Computed values

Formula; System; Theory; Shortest bond from adsorbate Mo to surface Mo [Å]; Shortest bond from adsorbate C to surface Mo [Å]; Shortest bond from adsorbate O to surface Mo [Å]; Longest C-C bond length within the adsorbate [Å]; Longest C-O bond length within the adsorbate [Å]; Longest Mo-O bond length within the adsorbate [Å]
MoO2(CH3C(O)CHC(CH2)O)(acac) adsorbed on Mo(111); acac: acetylacetonate; rev-vdW-DF2; 2.63; 2.23; 1.88; 1.53; 1.42; 2.34